First-principles data

Formula & Symmetry & Method & Interband ε2 (3 eV) & Interband ε2 (5 eV) \\
\hline
Mg4PdPt3 intermetallic & No. 166 & r²SCAN & 7.1 & 4.6 \\